Within r2SCAN, ThMn2Ge2 (space group I4/mmm) is found to have a G-modulus of 64 GPa and an elastic modulus (E) of 157 GPa.
MgMn2As2 (space group P-3m1) was studied in r2SCAN, where its mass density equals 4.84 g/cm³, its ΔE vs. competing phases equals -21 meV/atom and its crystal binding energy relative to isolated atoms equals 3.33 eV/atom.